DFT results

compound; system; functional; remark; result
pristine TiN (100) facet; F atom (bonded to C, and to Ti of the surface) of intact adsorbed CF3, adsorbate coverage of 0.86 per nm²; RPBE ΔSCF on r²SCAN+rVV10 geometries; its lab check passed, but had no case like this; F 1s binding energy (referenced to the Fermi level, calibrated to one measured line) 686.19 eV
hydroxylated monoclinic ZrO2(-111), with 4.5 bridging OH per nm²; "F atom (in CF; bonded to C) of reacted CF2 (split into CHFO (with OH from the slab, on Zr) and F (on Zr)), coverage 0.75 per nm²"; PBEsol ΔSCF on r²SCAN+rVV10 geometries; "its lab check passed, but had no case like this; other products may be lower; less sure, as electrons probably drifted into a level that the hole pulls down"; F 1s core ionization energy (relative to the vacuum level of the surface with no adsorbate, calibrated using one experimental peak) 693.35 eV
amorphous HfO2 with 6.7 F per nm²; "surface F atom (bonded to Hf; 1.7 Å below the adsorbate-free surface's top heavy atom) beside intact adsorbed PH3, coverage 0.84 per nm²"; PBEsol ΔSCF on r²SCAN+rVV10 geometries; "its lab check passed, but had no case like this; one small patch, and a learned potential made the glass; the surface is metastable, as it has a lower form; a bond of the surface opens"; F 1s core ionization energy (relative to the vacuum level of the surface with no adsorbate, calibrated using one experimental peak) 690.34 eV
a-Al2O3 on a-InGaZn4O7; "added F atom (bonded to 1 Al at 1.84 Å; 2.1 Å into the amorphous Al2O3 from the interface) at an O vacancy with added F (charge +1; 2.1 Å into the amorphous Al2O3 from the interface) in a stack"; HSE06 ΔSCF; "atoms' shifts narrowly missed their lab check; one small model of the interface"; core-level F 1s binding energy (on a scale that puts the mean O 1s line of the amorphous Al2O3 at 531 eV, calibrated to one measured line of each element) 685.78 eV
pristine GaN (10-10) facet; "F atom (bonded to Mo; F-Mo 1.85 Å) of intact adsorbed MoF6, adsorbate coverage of 1.01 per nm²"; r²SCAN ΔSCF on r²SCAN+rVV10 geometries; "its lab check passed, but had no case like this; less sure, as electrons probably drifted into a level that the hole pulls down"; F 1s core ionization energy (relative to the vacuum level of the surface with no adsorbate, calibrated using one experimental peak) 689.11 eV
Ir(111), with a quarter layer of O in fcc hollows (2×2); "F atom (bonded to C; one of 2 alike) of intact adsorbed CF3, coverage 0.98 per nm²"; RPBE ΔSCF on r²SCAN+rVV10 geometries; "its lab check passed, but had no case like this; a bond of the surface opens"; F 1s binding energy (referenced to the Fermi level, calibrated to one measured line) 686.70 eV
pristine AlN (10-10) facet; F atom (bonded to C, and to Al of the surface) of intact adsorbed hexafluorobutadiene, adsorbate coverage of 1.08 per nm²; PBEsol ΔSCF on r²SCAN+rVV10 geometries; "its lab check passed, but had no case like this; at best metastable, as a reacted form is lower"; F 1s core ionization energy (relative to the vacuum level of the surface with no adsorbate, calibrated using one experimental peak) 692.86 eV
Si(100)(2×1) with 0.5 ML NH2 and 0.5 ML H paired on each dimer, with NH2 confined to one side of the row; "F atom (bonded to Si of the surface; one of 2 alike) of reacted XeF2 (split into Xe (with no bond to the surface) and 2 × F (on Si)), adsorbate coverage of 0.85 per nm²"; HSE06 ΔSCF on r²SCAN+rVV10 geometries; "its lab check passed, but had no case like this; other products may be lower"; F 1s core ionization energy (relative to the vacuum level of the surface with no adsorbate, calibrated using one experimental peak) 689.81 eV
α-cristobalite SiO2(101) with 2.4 OSiMe3 and 2.4 OH per nm²; "F atom (bonded to Ti; one of 4 alike) of intact adsorbed TiF4, coverage 0.61 per nm²"; HSE06 ΔSCF on r²SCAN+rVV10 geometries; "its lab check passed, but had no case like this; one of several forms of this termination"; F 1s core ionization energy (relative to the vacuum level of the surface with no adsorbate, calibrated using one experimental peak) 690.52 eV
HfO2/SiO2 on Si(001), model 2; "added F atom (bonded to 1 Si at 1.60 Å; 0.7 Å into the amorphous SiO2 from the Si/SiO2 interface at the channel's upper face) at a Si dangling bond (backed by two Si and one O) with added F (charge 0; 0.1 Å into the amorphous SiO2 from the Si/SiO2 interface at the channel's upper face) in a stack"; PBEsol ΔSCF on HSE06 geometries; "atoms' shifts narrowly missed their lab check; one small model of the interface"; F 1s BE (vs. Si VBM, calibrated to one measured peak) 685.85 eV
amorphous SiO2 on monolayer MoS2; "added F atom (bonded to 1 H at 1.08 Å; 1.3 Å into the amorphous SiO2 from the interface) at an S vacancy with added 2 F (charge -1; spin moment 1 μB; 0.7 Å into the monolayer MoS2 from the interface) in a stack"; HSE06 ΔSCF on HSE06+D3(BJ) geometries; "atoms' shifts narrowly missed their lab check; one small model of the interface; the mean of any spin-split line; includes a wider rearrangement of the stack; atoms move off their sites"; F 1s BE with respect to the VBM of monolayer MoS2 (calibrated to one measured peak) 682.08 eV
bare (0001) β-Si3N4; "F atom (bonded to S; one of 5 alike) of intact adsorbed SF6, adsorbate coverage of 0.67 per nm²"; PBEsol ΔSCF on r²SCAN+rVV10 geometries; "its lab check passed, but had no case like this; the surface is metastable, as it has a lower form; at best metastable, as a reacted form is lower; less sure, as electrons probably drifted into a level that the hole pulls down"; F 1s core ionization energy (relative to the vacuum level of the surface with no adsorbate, calibrated using one experimental peak) 693.94 eV